DFT results

## monoclinic Mg<sub>5</sub>Se<sub>2</sub>STe<sub>2</sub> (Cm, no. 8)
PBEsol+D3 results
remark: doubtful: it includes the strain energy of another functional's geometry
formation energy referenced to the Imm2 phases of Mg<sub>5</sub>Se<sub>3</sub>Te<sub>2</sub> and Mg<sub>5</sub>S<sub>3</sub>Te<sub>2</sub>: 1.267 meV atom⁻¹